Calculated properties

## ZrMoS<sub>4</sub> [Cm, monoclinic]
HSE06+D3(BJ) results
E<sub>f</sub>: -1.22 eV atom⁻¹

## Sr<sub>3</sub>Sc<sub>4</sub>O<sub>9</sub> [R-3m, rhombohedral]
SevenNet-0 (machine-learned potential) results
E<sub>f</sub>: -3.27 eV atom⁻¹

## Sn<sub>2</sub>GePb<sub>5</sub> [P3m1, trigonal]
r2SCAN results
E<sub>f</sub>: 0.21 eV atom⁻¹

## Mg2Zr2Cd [I4/mmm]
optB86b-vdW results
E<sub>f</sub>: -0.04 eV atom⁻¹

## NiSn<sub>4</sub> [Fmmm, orthorhombic]
optB86b-vdW results
remark: doubtful: it includes the strain energy of another functional's geometry
E<sub>f</sub>: -0.10 eV atom⁻¹

## B<sub>2</sub>S<sub>2</sub>Te<sub>9</sub> [C2, monoclinic]
rVV10 results
E<sub>f</sub>: 0.23 eV atom⁻¹

## VMo<sub>2</sub>N<sub>3</sub> [R32, rhombohedral]
HSE06 results
remark: doubtful: it includes the strain energy of another functional's geometry
E<sub>f</sub>: -0.67 eV atom⁻¹

## LaCuS2 [R-3m]
vdW-DF results
remark: doubtful: it includes the strain energy of another functional's geometry
E<sub>f</sub>: -1.52 eV atom⁻¹